Calculated properties

Within PBEsol+U, vanadium substituting for Cr (site 2 of 2) in ScAgCr2O8 (I-4m2) (1 out of 6) is found to have a net magnetic moment of the simulation cell (spin only) of 0.997 μ_B and a largest local magnetic moment (spin contribution) of 0.243 μ_B.

Within BLYP, a neutral missing Ba atom (site 2 of 2) in Ba3HfFe2O9 (P-3m1) (calculated in a cell of 30 atoms) is found to have a net magnetic moment of the simulation cell (spin only) of 14 μ_B and a largest local magnetic moment (spin contribution) of 3.054 μ_B.

A neutral missing In atom (site 1 of 2) in CaIn2SnO6 (R3) (calculated in a cell of 30 atoms) was studied in LDA, where its net magnetic moment of the simulation cell (spin only) equals 3 μ_B.

Within PBEsol, Cr substituting for Mn in Rb3MnH5 (I4/mcm) (1 in 4) (remark: not the ground state) is found to have a net magnetic moment of the simulation cell (spin only) of 19 μ_B and a largest local magnetic moment (spin contribution) of 3.447 μ_B.

S substituting for P in Ba2AuP (R3m) (1 in 7) was studied in r²SCAN (remark: doubtful), where its net magnetic moment of the simulation cell (spin only) equals 0.241 μ_B and its largest local magnetic moment (spin contribution) equals 0.010 μ_B.

Within r2SCAN+rVV10, Co substituting for Ni in CaNi3Cu2 (P6/mmm) (1 out of 18) (remark: doubtful) is found to have a net magnetic moment of the simulation cell (spin only) of 5.443 μ_B.

Co substituting for Pb in pyrite-type PbO2 (Pa-3) (1 in 8) was studied in HSE03 (remark: doubtful), where its net magnetic moment of the simulation cell (spin only) equals 1 μ_B and its largest local magnetic moment (spin contribution) equals 1.157 μ_B.

Within PBEsol, Ca substituting for Ba in Ba3MnN3 (P63/m) (1 in 12) (remark: doubtful) is found to have a net magnetic moment of the simulation cell (spin only) of 3.732 μ_B.

W substituting for Nb in NbSe2Cl2 (P-1) (1 out of 6) was studied in rVV10 (remark: doubtful: the cell isn't fully relaxed), where its net magnetic moment of the simulation cell (spin only) equals 0.805 μ_B and its largest local magnetic moment (spin contribution) equals 0.073 μ_B.

Within r²SCAN, neutral Pb on the Te site (site 1 of 2) in Pb3SSeTe (P3m1) (calculated in a cell of 36 atoms) is found to have a net magnetic moment of the simulation cell (spin only) of 2 μ_B.

Ni substituting for Cu in infinite-layer CaCuO2 (1 out of 8) was studied in HSE06, where its net magnetic moment of the simulation cell (spin only) equals 1 μ_B and its largest local magnetic moment (spin contribution) equals 0.673 μ_B.

Within HSE06+D3(BJ), neutral interstitial I in NbVI6 (P-31m) (calculated in a cell of 24 atoms) is found to have a net magnetic moment of the simulation cell (spin only) of 7 μ_B and a largest local magnetic moment (spin contribution) of 2.616 μ_B.

Within r²SCAN, a neutral missing H atom (site 2 of 3) in LiYB4H16 (P-42m) (calculated in a cell of 44 atoms) is found to have a net magnetic moment of the simulation cell (spin only) of 1 μ_B and a largest local magnetic moment (spin contribution) of 0.122 μ_B.

H substituting for O (6-fold site) in Ba3SrNb2O9 (P-3m1) (1 in 18) was studied in PBEsol (remark: doubtful), where its net magnetic moment of the simulation cell (spin only) equals 0.496 μ_B and its largest local magnetic moment (spin contribution) equals 0.098 μ_B.

A neutral missing Be atom (site 1 of 2) in Be2H3BO5 (P1) (calculated in a cell of 33 atoms) was studied in LDA, where its net magnetic moment of the simulation cell (spin only) equals 1.999 μ_B and its largest local magnetic moment (spin contribution) equals 0.401 μ_B.

Lu substituting for Gd in RbGd2CuS4 (Cmcm) (12.5% Lu-doped) was studied in PBEsol+SOC (remark: doubtful), where its net magnetic moment of the simulation cell (spin only) equals 48.67 μ_B, its largest local magnetic moment (spin contribution) equals 6.714 μ_B and its largest single-atom μ_orb (magnitude) equals 0.045 μ_B.